With r2SCAN, we obtain for Nb₂WZn [P4/mmm, no. 123] a g(EF) of 0.33 per eV per atom.
Calculations on La4GaSnO [Cmcm] with r2SCAN yield a g(EF) of 0.72 per eV per atom.
With r2SCAN, we obtain for AlB2-type magnesium diboride [P6/mmm, no. 191] a g(EF) of 0.22 per eV per atom.
Calculations on Sr7CaCoFe7O24 [R3m] with r²SCAN+U yield a g(EF) of 0.11 per eV per atom.
With r²SCAN+rVV10, we obtain for Nb₂SiTe₄ [P2/m, no. 10] a g(EF) of 0.24 per eV per atom.
With r2SCAN, we obtain for MgAg₃In [P2₁/c, no. 14] a g(EF) of 0.31 per eV per atom.
Calculations on La₂C [R3̄m, no. 166] with r²SCAN+rVV10 yield a g(EF) of 0.60 per eV per atom.
With r²SCAN+rVV10, we obtain for AgIrTe₄ [P2/m, no. 10] a g(EF) of 0.27 per eV per atom.
Calculations on MgFeRh₂ [Fm3̄m, no. 225] with r2SCAN yield a g(EF) of 0.44 per eV per atom.
With r2SCAN, we obtain for Sr₃Zn₄Al₂ [C2/m, no. 12] a g(EF) of 0.51 per eV per atom.
Calculations on Sr₂Ir₄GaSi₃ [P4̄m2, no. 115] with r2SCAN yield a g(EF) of 0.38 per eV per atom.
With r2SCAN, we obtain for HfTi₅Pt₆ [Cmmm, no. 65] a g(EF) of 0.57 per eV per atom.
With r2SCAN, we obtain for Ca₈Fe₃N₈ [C2/m, no. 12] a g(EF) of 0.12 per eV per atom.
With r2SCAN, we obtain for AgPdTe [P4/nmm, no. 129] a g(EF) of 0.46 per eV per atom.
With r2SCAN, we obtain for Zr2Mo2C3 [C2/m] a g(EF) of 0.43 per eV per atom.
Calculations on Au₃Sb [Pm3̄m, no. 221] with r2SCAN yield a g(EF) of 0.31 per eV per atom.
With r2SCAN, we obtain for Mg₅AgGa₂ [Pbam, no. 55] a g(EF) of 0.34 per eV per atom.
Calculations on Y₈ZnP₃Te₄ [R3̄m, no. 166] with r²SCAN+rVV10 yield a g(EF) of 0.26 per eV per atom.
Calculations on Ta₂Nb₈Rh [C2/m, no. 12] with r2SCAN yield a g(EF) of 0.96 per eV per atom.
Calculations on Hf2Zr3Sb3 [P63/mcm] with r2SCAN yield a g(EF) of 0.68 per eV per atom.
Calculations on NbMn₂Co₃ [Cmmm, no. 65] with r2SCAN yield a g(EF) of 0.36 per eV per atom.
With r2SCAN, we obtain for Sr₂Au₄ZnSi₃ [P4̄m2, no. 115] a g(EF) of 0.40 per eV per atom.
With r2SCAN, we obtain for SrPt₂InGe [P2₁/m, no. 11] a g(EF) of 0.47 per eV per atom.
With r2SCAN, we obtain for ZnInSn [P1̄, no. 2] a g(EF) of 0.36 per eV per atom.